Computed values

Calculations on an O atom (bonded to 1 Ga and 3 Zn; 2.97 Å from the defect) at an O vacancy holding one H (charge +1; as H on metal; the missing O was bonded to 1 Ga and 3 Zn; nearest metals Zn at 1.7 Å, Zn at 1.8 Å, Zn at 2.6 Å, Ga at 3.2 Å and Ga at 3.2 Å) in amorphous Ga-Zn-O with Ga:Zn = 1:1 with DFT (r2SCAN) (remark: not checked against measurements; a learned potential made the glass; includes a lasting rearrangement of the glass; without the cell's charged background, about 0.2 eV higher per unit of positive charge; with the core hole its sign may differ) yield an initial-state O 1s core-level binding energy shift relative to the O average in the defect-free film of 0.65 eV and an initial-state O 1s core-level binding energy shift relative to the same atom in the defect-free structure of 0.19 eV.
With r2SCAN+rVV10, we obtain for one Co atom on free-standing graphene with a four-atom vacancy (one C plus its three nearest neighbours removed) whose 6 rim atoms each carry one H (remark: not checked against measurements; leaving the opening costs more) a trans-sheet penetration energy barrier measured from the as-landed position of 0.83 eV.
Calculations on Ir(EtCp)(chd) adsorbed on Ir(211) (chd: 1,3-cyclohexadiene) with rev-vdW-DF2 (remark: this method missed its lab check on binding energies) yield a harmonic Gibbs free energy of adsorption at 10 Pa and 200 °C of -3.52 eV, a harmonic Gibbs free energy of adsorption at 10 Pa and 300 °C of -3.20 eV and a harmonic Gibbs free energy of adsorption at 10 Pa and 400 °C of -2.89 eV.
Calculations on Sn migration by the interstitial mechanism in zinc-blende GaAs (space group F-43m) (path: the lowest for long-range travel, charge +2) with DFT-PBEsol (remark: a rival form or path lies close; the same calculation in r2SCAN missed its lab check) yield a migration volume ΔVm = ∂Em/∂P of -2.0 Å3, a dE_m/dε for in-plane biaxial strain, (001) plane (ε > 0 in tension, min. over orientations) of -11 meV/%, a strain derivative of the migration barrier for biaxial strain in the (001) plane (tensile positive), maximum over orientations of 50 meV/%, a minimum strain derivative of the migration barrier over orientations, uniaxial stress along [110] (tensile strain positive) of -16 meV/% and a largest (most positive) strain coefficient of the migration energy among orientations, under uniaxial tension along [110] of 37 meV/%.
Calculations on EtCp* + O* → cyclo[C(CHCH3)CHCHCHCH]* + OH* on Rh(211) with harmonic transition-state theory on rev-vdW-DF2 (remark: this method missed its lab check on barriers) yield a log10 of the forward rate constant in s⁻¹ at 200 °C, per site at unit coverages of 2.2, a log10 of the forward rate constant in s⁻¹ at 300 °C, per site at unit coverages of 4.0, a log10 of the forward rate constant in s⁻¹ at 400 °C, per site at unit coverages of 5.3 and a log10 kb (s⁻¹ per site, unit coverages) at 300 °C of -0.2.
With r2SCAN with HSE06 band edges, we obtain for rhodium replacing zirconium in t-ZrO2 (remark: less sure for a partly filled d or f shell; the host's gap may be too narrow) a (0/1-) CTL above the VBM of 2.75 eV, a (0/1-) CTL below the CBM of 2.96 eV, a (1-/3-) CTL above the VBM of 3.71 eV, a (1-/3-) CTL below the CBM of 1.99 eV, a (3-/5-) CTL above the VBM of 4.82 eV and a (3-/5-) CTL below the CBM of 0.89 eV.
Calculations on gaseous InF2(NH2) (name: amidodifluoroindium) with ωB97M-V//ωB97X-D3(BJ) yield a N 2p weight in the hole orbital created by vertical ionization of 88 % and a r_rms of the orbital vacated on vertical ionisation of 1.2 Å.
Calculations on the reaction Ru(CH2CHCH2)(cod)* → Ru(cod)* + CH2CHCH2* on Ru(0001) (cod: 1,5-cyclooctadiene) with harmonic transition-state theory on optB88-vdW//rev-vdW-DF2 (remark: the same calculation in rev-vdW-DF2 missed its lab check on barriers; the saddle has no imaginary mode on a rigid slab) yield a log₁₀ of the forward rate constant kf (s⁻¹) at 200 °C of 12.0, a log₁₀ of the forward rate constant kf (s⁻¹) at 300 °C of 12.3, a log₁₀ of the forward rate constant kf (s⁻¹) at 400 °C of 12.5 and a log10 kb (s⁻¹ per site, unit coverages) at 300 °C of 9.5.
With DFT-PBEsol, we obtain for La,Ge-codoped polar orthorhombic (Pca2_1) Hf0.5Zr0.5O2 with La on 12.5% and Ge on 6.25% of the cation sites and compensating vacancies on 3.12% of the O sites (cell and ions relaxed to zero stress, single Hf13Zr13La4Ge2O62 SQS cell, single-domain state, 1 along the long axis, 3 along P measured from the fluorite phase) (remark: not checked against measurements) an elastic stiffness C11 of 285 GPa, an elastic stiffness C22 of 329 GPa, an elastic stiffness C33 of 321 GPa, an elastic stiffness C23 of 120 GPa, an elastic stiffness C13 of 95 GPa and an elastic stiffness C12 of 123 GPa.
With HSE06 on r2SCAN geometries, we obtain for Al_i diffusion in ZrB2 (space group P6/mmm) (remark: not checked against measurements; a lower path may be missing; a hybrid on so coarse a k-mesh is unreliable in a metal) a migration energy for three-dimensional diffusion of 4.37 eV.
With a collision-limit estimate on CCSD(T)//PBE0-D3(BJ), we obtain for the gas-phase reaction GaCl2(NiPr2) → GaCl2 + NiPr2 (remark: not checked against measurements) a log10 of the upper-bound first-order rate constant (s⁻¹) in the high-pressure limit at 200 °C of -15.2, a log10 of the upper-bound first-order rate constant (s⁻¹) in the high-pressure limit at 300 °C of -9.0 and a log10 of the upper-bound first-order rate constant (s⁻¹) in the high-pressure limit at 400 °C of -4.7.
With r2SCAN+rVV10, we obtain for polar o-ZrO2 with 3.12% of the cations replaced by Sr and 1.56% of the O sites left vacant as compensation (film orientation (001), biaxial strain -1%, one Zr31SrO63 SQS, switching path: uniform, polar ↔ spacer layer swap) (remark: not checked against measurements) an energy barrier to polarisation reversal, ΔEb of 49.6 meV per formula unit, an energy of the switched state relative to the initial state, with the dopant sites unchanged of 24.9 meV per formula unit and a ½ΔP on switching, c-axis component of 52.1 μC/cm².
Calculations on antimony replacing aluminum in zincblende AlP (space group F-43m) (neutral charge state) with DFT-PBEsol (remark: from a small supercell, whose images affect the defect strongly) yield a radial distance R of the 4 nearest P atoms from Sb of 2.64 Å.
With r2SCAN-D4//ωB97X-D3(BJ), we obtain for the gas-phase dissociative ionization e⁻ + Co(MeCp)(CO) → Co(CO)⁺ + MeCp + 2 e⁻ (remark: not checked against measurements) a thermochemical threshold Eth(0 K) of 11.07 eV.
Calculations on an O atom (bonded to 1 In, 1 Ga and 2 Zn; 3.58 Å from the defect) at an O vacancy holding one H (charge +1; as H on metal; the missing O was bonded to 2 In and 2 Zn; nearest metals Zn at 1.9 Å, In at 2.0 Å, In at 2.2 Å, Zn at 2.4 Å and Zn at 3.0 Å) in amorphous phase of In-Ga-Zn-O with 5:1:6 cation stoichiometry with DFT (r2SCAN) (remark: not checked against measurements; a learned potential made the glass; without the cell's charged background, about 0.2 eV higher per unit of positive charge; with the core hole its sign may differ) yield an initial-state O 1s core-level binding energy shift relative to the O average in the defect-free film of 0.10 eV and an initial-state O 1s core-level binding energy shift relative to the same atom in the defect-free structure of -0.04 eV.
With HSE06 on r2SCAN geometries, we obtain for an O atom (bonded to 1 In, 1 Ga and 1 Zn at 1.85 to 2.07 Å) in a-InGaZnO4 at a low density of 4.75 g/cm³ (non-defective cell, melt-quench realization 4) (remark: such values missed their lab check; a learned potential made the glass) a ¹⁷O QCC (C_Q) of 4.02 MHz.